| Crystal | Symmetry | Case | Method | Remark | Result |
|---|---|---|---|---|---|
| TiZnO$_2$Cl$_2$ | Pmm2 | isolated sheet, N = 3 layers | PBE+D3(BJ) | - | mean nearest-neighbour distance 2.094 angstrom; height difference Δz between the highest and lowest atoms 21.65 angstrom; average interlayer spacing 8.120 angstrom |
| Cd$_4$S$_2$SeTe | Cm | (010) surface, thickness t = 6.4 Å | r2SCAN | - | mean nearest-neighbour distance 2.556 angstrom; vertical distance between the film's topmost and bottommost nuclei 5.065 angstrom; minimum distance between any two atoms 2.459 angstrom |
| ZnGeN$_2$ (zinc germanium dinitride) | P2$_1$/c | (010) surface, thickness t = 12.7 Å | PBEsol | - | mean nearest-neighbour distance 1.878 angstrom; vertical distance between the film's topmost and bottommost nuclei 11.30 angstrom; minimum distance between any two atoms 1.762 angstrom |
| AlInScN$_3$ | P3m1 | (11$\bar{2}$0) surface, thickness t = 6.2 Å | PBEsol | - | mean nearest-neighbour distance 2.013 angstrom; vertical distance between the film's topmost and bottommost nuclei 4.888 angstrom; minimum distance between any two atoms 1.900 angstrom |
| Ag | Fm-3m | (111) surface, 16.8 Å film | PBE | - | mean nearest-neighbour distance 2.920 angstrom; vertical distance between the film's topmost and bottommost nuclei 14.29 angstrom; minimum distance between any two atoms 2.918 angstrom |
| Bi$_4$AsTe$_4$Cl | C2/m | isolated sheet, N = 2 layers | PBE+D3(BJ) | - | mean nearest-neighbour distance 3.026 angstrom; height difference Δz between the highest and lowest atoms 17.15 angstrom; average interlayer spacing 9.875 angstrom |
| BiZn | Pbca | (001) surface, thickness t = 12.4 Å | PBEsol | - | mean nearest-neighbour distance 2.644 angstrom; vertical distance between the film's topmost and bottommost nuclei 10.38 angstrom; minimum distance between any two atoms 2.535 angstrom |
| Ga$_2$Pd$_2$Ce | P4/nmm | (100) surface, thickness t = 4.2 Å | PBEsol | - | mean nearest-neighbour distance 2.602 angstrom; vertical distance between the film's topmost and bottommost nuclei 2.983 angstrom; minimum distance between any two atoms 2.508 angstrom |
| FeB$_4$ (iron tetraboride) | Pnnm | (010) surface, thickness t = 7.9 Å | PBE | doubtful | mean nearest-neighbour distance 1.744 angstrom; vertical distance between the film's topmost and bottommost nuclei 7.335 angstrom; minimum distance between any two atoms 1.622 angstrom |
| Fe$_2$B (iron hemiboride) | I4/mcm | (101) surface, thickness t = 6.4 Å | PBEsol | - | mean nearest-neighbour distance 2.049 angstrom; vertical distance between the film's topmost and bottommost nuclei 5.218 angstrom; minimum distance between any two atoms 1.964 angstrom |
| orthorhombic barium difluoride | - | (001) surface, thickness t = 4.0 Å | PBE | - | mean nearest-neighbour distance 2.550 angstrom; vertical distance between the film's topmost and bottommost nuclei 2.439 angstrom; minimum distance between any two atoms 2.542 angstrom |
| ilmenite-type magnesium metasilicate | - | (10$\bar{1}$1) surface, thickness t = 3.9 Å | LDA | - | mean nearest-neighbour distance 1.728 angstrom; vertical distance between the film's topmost and bottommost nuclei 3.180 angstrom; minimum distance between any two atoms 1.620 angstrom |
| HfNbO₄ | P4/mmm, no. 123 | (101)-oriented surface, 11.6 Å film | PBE | - | mean nearest-neighbour distance 2.143 angstrom; vertical distance between the film's topmost and bottommost nuclei 10.24 angstrom; minimum distance between any two atoms 2.064 angstrom |
| Zn$_6$TeS$_2$Se$_3$ | C2 | (100) surface, thickness t = 11.9 Å | PBEsol | - | mean nearest-neighbour distance 2.353 angstrom; vertical distance between the film's topmost and bottommost nuclei 10.39 angstrom; minimum distance between any two atoms 2.266 angstrom |
| SnKAs | - | (10$\bar{1}$0)-cut slab, about 7 Å thick, with bismuth in place of the outermost arsenic | PBEsol | - | mean nearest-neighbour distance 2.935 angstrom; height difference Δz between the highest and lowest atoms 6.959 angstrom; distance from a substituent to the closest unsubstituted atom of the slab 3.015 angstrom |
| Ag4GeCS6 | Cm | (010) surface, 5.9 Å film | PBE | - | mean nearest-neighbour distance 2.133 angstrom; vertical distance between the film's topmost and bottommost nuclei 3.888 angstrom; minimum distance between any two atoms 1.718 angstrom |
| Pt (platinum) | Fm$\bar{3}$m | (001) surface, thickness t = 9.9 Å | PBE | - | mean nearest-neighbour distance 2.776 angstrom; vertical distance between the film's topmost and bottommost nuclei 7.811 angstrom; minimum distance between any two atoms 2.770 angstrom |
| Mg$_2$AsCl | R3m | (11$\bar{2}$0) surface, thickness t = 10.9 Å | PBEsol | - | mean nearest-neighbour distance 2.568 angstrom; vertical distance between the film's topmost and bottommost nuclei 8.045 angstrom; minimum distance between any two atoms 2.451 angstrom |
| MnP-type NiSi | Pnma | (100) surface, 5.2 Å film | PBE | - | mean nearest-neighbour distance 2.284 angstrom; vertical distance between the film's topmost and bottommost nuclei 4.236 angstrom; minimum distance between any two atoms 2.271 angstrom |
| thortveitite-type scandium pyrosilicate | - | (110) surface, thickness t = 15.4 Å | PBE | - | mean nearest-neighbour distance 1.721 angstrom; vertical distance between the film's topmost and bottommost nuclei 14.46 angstrom; minimum distance between any two atoms 1.622 angstrom |
| Ge4H | - | sheet, with Cl for the outermost H | PBE | - | mean nearest-neighbour distance 2.363 angstrom; height difference Δz between the highest and lowest atoms 15.12 angstrom; distance from a substituent to the closest unsubstituted atom of the slab 2.177 angstrom |
| B2 AgMg | Pm$\bar{3}$m | (110) surface, thickness t = 13.9 Å | PBEsol | - | mean nearest-neighbour distance 2.817 angstrom; vertical distance between the film's topmost and bottommost nuclei 11.78 angstrom; minimum distance between any two atoms 2.777 angstrom |
| GeBi$_2$Te$_4$ | R3m | isolated sheet, thickness 1 layer | rev-vdW-DF2 | - | mean nearest-neighbour distance 3.029 angstrom; height difference Δz between the highest and lowest atoms 11.33 angstrom; cell length a 4.306 angstrom |
| wurtzite CdS | P63mc | (11-20) surface, 8.3 Å film | r2SCAN | - | mean nearest-neighbour distance 2.487 angstrom; vertical distance between the film's topmost and bottommost nuclei 6.567 angstrom; minimum distance between any two atoms 2.460 angstrom |
| Ga$_3$NAs$_2$ | Imm2 | (100) surface, thickness t = 7.5 Å | PBEsol | - | mean nearest-neighbour distance 2.085 angstrom; vertical distance between the film's topmost and bottommost nuclei 6.387 angstrom; minimum distance between any two atoms 1.860 angstrom |
| CoPtGeSi | P4mm | (110) surface, thickness t = 9.3 Å | PBEsol | - | mean nearest-neighbour distance 2.359 angstrom; vertical distance between the film's topmost and bottommost nuclei 7.335 angstrom; minimum distance between any two atoms 2.250 angstrom |
| ordered W$_{0.5}$Mo$_{0.5}$Si$_2$ | - | (100)-cut slab, ~8 Å thick ({001} of the parent tetragonal lattice), outermost Si replaced by As | PBE | - | mean nearest-neighbour distance 2.631 angstrom; height difference Δz between the highest and lowest atoms 6.847 angstrom; distance from a substituent to the closest unsubstituted atom of the slab 2.696 angstrom |
| NbInSi$_2$ | R3m | (11$\bar{2}$0) surface, thickness t = 6.9 Å | PBEsol | - | mean nearest-neighbour distance 2.548 angstrom; vertical distance between the film's topmost and bottommost nuclei 6.277 angstrom; minimum distance between any two atoms 2.360 angstrom |
| Heusler Co$_2$FeGe | - | (110) surface, thickness t = 4.1 Å | PBE | - | mean nearest-neighbour distance 2.388 angstrom; vertical distance between the film's topmost and bottommost nuclei 2.298 angstrom; minimum distance between any two atoms 2.361 angstrom |
| Na$_2$PS$_3$ | C2/m | (110) surface, thickness t = 11.1 Å | PBEsol | - | mean nearest-neighbour distance 2.285 angstrom; vertical distance between the film's topmost and bottommost nuclei 9.858 angstrom; minimum distance between any two atoms 2.014 angstrom |
| CoRh | C2/m | (100) surface, thickness t = 4.2 Å | PBEsol | - | mean nearest-neighbour distance 2.438 angstrom; vertical distance between the film's topmost and bottommost nuclei 2.096 angstrom; minimum distance between any two atoms 2.386 angstrom |
| NiTiSi$_2$ | Pmmn | (001) surface, thickness t = 14.5 Å | PBEsol | - | mean nearest-neighbour distance 2.360 angstrom; vertical distance between the film's topmost and bottommost nuclei 12.66 angstrom; minimum distance between any two atoms 2.282 angstrom |